Calculated properties

PET-OMat-S (machine-learned potential) predicts that AgGaSeTe (P3m1) (-2.4% strain along the [0001] axis, no transverse cell relaxation) has an energy relative to the unstrained cell of 3.748 meV/atom and a uniaxial stress, positive in tension of -2.219 GPa. CHGNet 0.3.0+D3(BJ) (machine-learned potential) gives cubic BaSnO3 (Pm-3m) (+0.5% uniaxial strain along [001]) an energy relative to the unstrained cell of 0.216 meV/atom and a uniaxial stress, positive in tension of 0.965 GPa. rigid-ion Morse (force field) predicts that MgZn₃O₄ (Amm2) (+2.25% [001] uniaxial strain) has an energy relative to the unstrained cell of 2.106 meV/atom and a uniaxial stress, positive in tension of 2.504 GPa. r²SCAN predicts that HgZnSe₂ (P3m1) (biaxial ε∥ = +1.6%, (0001) plane) has an energy relative to the unstrained cell of 3.683 meV/atom and a mean in-plane stress, positive in tension of 1.435 GPa. PET-OMat-S (machine-learned potential) gives Sb₃O₇F (Cmmm) (biaxial ε∥ = -1%, (010) plane) an energy relative to the unstrained cell of 3.769 meV/atom and a mean in-plane stress, positive in tension of -4.917 GPa. PET-OMat-S (machine-learned potential) predicts that HfCoSi (F4̄3m) (ε_biax = -2.25% in the (110) plane, all other strains zero) has an energy relative to the unstrained cell of 17.41 meV/atom and a mean in-plane stress, positive in tension of -8.003 GPa. LDA predicts that NaSi₂N₃ (Cmc2₁) (shear strain of +1.12% between the [100] and [001] directions) has an energy relative to the unstrained cell of 0.381 meV/atom and a shear stress of 1.042 GPa. PET-OMat-S (machine-learned potential) gives CoNiSb6 (C2/m) (-2% biaxial strain in the (001) plane) an energy relative to the unstrained cell of 9.611 meV/atom and a mean in-plane stress, positive in tension of -3.267 GPa. PBE gives tetragonal perovskite barium titanium oxide (biaxial ε∥ = +1.2%, (110) plane) an energy relative to the unstrained cell of 2.672 meV/atom and a mean in-plane stress, positive in tension of 2.658 GPa. MEAM (force field) predicts that 21R-silicon carbide (+0.5% [0001] uniaxial strain) has an energy relative to the unstrained cell of 0.374 meV/atom and a uniaxial stress, positive in tension of 2.310 GPa. PET-OMat-S (machine-learned potential) predicts that Cs₂RbBiF₆ (Fm3̄m) (ε_biax = +1.6% in the (001) plane, all other strains zero) has an energy relative to the unstrained cell of 2.457 meV/atom and a mean in-plane stress, positive in tension of 0.939 GPa. PBEsol predicts that CdHgSe2 (P-4m2) (+1% biaxial strain in the (001) plane) has an energy relative to the unstrained cell of 0.502 meV/atom and a mean in-plane stress, positive in tension of 0.343 GPa. PET-OMAD-S+D3(BJ) (machine-learned potential) predicts that bismuth monotelluride (BiTe) (P3̄m1) (ε_biax = +2.4% in the (0001) plane, all other strains zero) has an energy relative to the unstrained cell of 9.859 meV/atom and a mean in-plane stress, positive in tension of 1.911 GPa. r²SCAN gives Na₃Cl₂Br (P6̄m2) (biaxial ε∥ = +3%, (0001) plane) an energy relative to the unstrained cell of 6.149 meV/atom and a mean in-plane stress, positive in tension of 1.644 GPa. rigid-ion Morse (force field) predicts that orthorhombic strontium stannate (Pnma) (+2% [010] uniaxial strain) has an energy relative to the unstrained cell of 3.079 meV/atom and a uniaxial stress, positive in tension of 3.643 GPa. PET-OMAD-S (machine-learned potential) gives titanium monosilicide (TiSi) (Cmmm) (biaxial ε∥ = -1.5%, (001) plane) an energy relative to the unstrained cell of 4.997 meV/atom and a mean in-plane stress, positive in tension of -3.821 GPa. PET-OMat-S (machine-learned potential) gives Pb₂Ge₂Se₃Te₃ (Cm) (+1.5% [010] uniaxial strain) an energy relative to the unstrained cell of 0.421 meV/atom and a uniaxial stress, positive in tension of 0.318 GPa. EAM (force field) predicts that AuCu₆ (R3̄m) (-1% [0001] uniaxial strain) has an energy relative to the unstrained cell of 0.675 meV/atom and a uniaxial stress, positive in tension of -1.697 GPa. PET-OMat-S (machine-learned potential) gives Zr₂CN (R3̄m) (biaxial ε∥ = +2%, (0001) plane) an energy relative to the unstrained cell of 14.06 meV/atom and a mean in-plane stress, positive in tension of 8.751 GPa. PBE predicts that hexagonal lanthanum(III) oxide (+2% strain along the [0001] axis, no transverse cell relaxation) has an energy relative to the unstrained cell of 2.328 meV/atom and a uniaxial stress, positive in tension of 2.517 GPa. PBEsol predicts that wurtzite boron nitride (+1% [11̄00] uniaxial strain) has an energy relative to the unstrained cell of 1.684 meV/atom and a uniaxial stress, positive in tension of 9.039 GPa. SevenNet-l3i5 (machine-learned potential) predicts that a sheet of SnSe (+1.5% biaxial strain in its plane) has an energy relative to the unstrained cell of 2.304 meV/atom and a mean in-plane stress, positive in tension of 0.500 N/m. PET-OMAD-S (machine-learned potential) gives Pb4C3Ge (P-4m2) (+3% biaxial strain in the (001) plane, other dimensions held) an energy relative to the unstrained cell of 17.14 meV/atom and a mean in-plane stress, positive in tension of 4.062 GPa. PW91 predicts that HgZnS₂ (P3m1) (+1.6% [0001] uniaxial strain) has an energy relative to the unstrained cell of 1.416 meV/atom and a uniaxial stress, positive in tension of 1.244 GPa. PET-OMat-S+D3(BJ) (machine-learned potential) gives Hf2ZrSe6 (P-3m1) (-1.2% biaxial strain in the (0001) plane) an energy relative to the unstrained cell of 3.059 meV/atom and a mean in-plane stress, positive in tension of -1.679 GPa. MACE-MPA-0 (machine-learned potential) predicts that CdAgCu (Imma) (biaxial ε∥ = -1%, (010) plane) has an energy relative to the unstrained cell of 1.066 meV/atom and a mean in-plane stress, positive in tension of -0.968 GPa. SevenNet-l3i5 (machine-learned potential) gives Fe₅Co₂Pt₂Ni (P4/mmm) (+1% [110] uniaxial strain) (remark: doubtful: it relaxed to a cell whose proportions differ from the given one's by over 8%) an energy relative to the unstrained cell of 0.195 meV/atom and a uniaxial stress, positive in tension of 0.499 GPa. SevenNet-0 (machine-learned potential) predicts that zinc(II) oxide (ZnO) (biaxial ε∥ = +1.5%, (0001) plane) has an energy relative to the unstrained cell of 3.594 meV/atom and a mean in-plane stress, positive in tension of 3.064 GPa. PET-OMat-S+D3(BJ) (machine-learned potential) predicts that Pb₉TiO₁₁ (P4) (biaxial ε∥ = -0.75%, (001) plane) has an energy relative to the unstrained cell of 0.422 meV/atom and a mean in-plane stress, positive in tension of -0.614 GPa. PET-MAD-S 1.6 (machine-learned potential) predicts that delta-molybdenum mononitride (P6₃mc) (ε_biax = +2.4% in the (0001) plane, all other strains zero) has an energy relative to the unstrained cell of 20.21 meV/atom and a mean in-plane stress, positive in tension of 12.94 GPa. GFN1-xTB (tight binding) gives C (Fd-3m) (-1% uniaxial strain along [110]) an energy relative to the unstrained cell of 2.118 meV/atom and a uniaxial stress, positive in tension of -12.27 GPa. PBE+D3(BJ) gives Mo₂S₃Te (P3m1) (+1.5% [0001] uniaxial strain) an energy relative to the unstrained cell of 0.653 meV/atom and a uniaxial stress, positive in tension of 0.924 GPa.